{"compound": "gaseous SnMe3(iBu)", "method": "PBE0-D3(BJ)", "shortest center-to-ligand Sn-C distance [angstrom]": 2.150, "longest Sn-C bond length, centre to ligand [angstrom]": 2.162, "IAO atomic charge at the Sn centre [e]": 1.16, "QTAIM charge on the central Sn [e]": 1.59}
{"compound": "amorphous oxide with a metal composition of In:Ga:Zn = 3:1:2", "system": "O atom (neighbours Zn at 1.97 Å (which has 4 O), Zn at 2.02 Å (4 O), In at 2.08 Å (5 O), Zn at 2.10 Å (5 O); 2.47 Å from the defect) at an O vacancy (charge +2; the missing O was bonded to 2 In and 2 Zn; nearest metals Zn at 2.1 Å, In at 2.4 Å, In at 2.5 Å, Zn at 2.5 Å and In at 3.2 Å), broadened by 1 eV, energy scale aligned to the experimental peak of ZnO", "method": "r2SCAN with half a core hole", "remark": "such values missed their lab check; a learned potential made the glass", "E_peak (O K-edge XAS, peak 5 of 5) [eV]": 544.4}
{"compound": "clean RuAl(110)", "system": "Br atom (bonded to 2 Ru of the surface) of reacted TiBr4 (split into Br3Ti (on Al and Ru) and Br (on Ru)), θ = 1.00 nm⁻²", "method": "r2SCAN+rVV10", "remark": "other products may be lower", "length of the shortest bond from bromine to surface ruthenium [angstrom]": 2.57, "Br-Ru bond length to surface (max) [angstrom]": 2.58, "Δz above the uppermost heavy atom of the adsorbate-free surface [angstrom]": 2.2}
{"compound": "surface reaction between Al(CH₃)₃Br* and MoO₂Br* giving Al(CH₃)₂Br* and MoO₂(CH₃)Br* on molybdenum (321)", "method": "harmonic transition-state theory on rev-vdW-DF2", "remark": "this method missed its lab check on barriers; the program warned about an electronic state; close to its periodic image, so may depend on the cell's size; the path may rise further; only an estimate, as no saddle converged; further bonds break past the saddle", "log₁₀(k_1/s⁻¹), forward step, per site with θ = 1 for each adsorbed reactant, T = 200 °C": 8.4, "log₁₀(k_1/s⁻¹), forward step, per site with θ = 1 for each adsorbed reactant, T = 300 °C": 9.1, "log₁₀(k_1/s⁻¹), forward step, per site with θ = 1 for each adsorbed reactant, T = 400 °C": 9.6, "log10 k_b (s⁻¹ per site, unit coverages) at 300 °C": 2.9}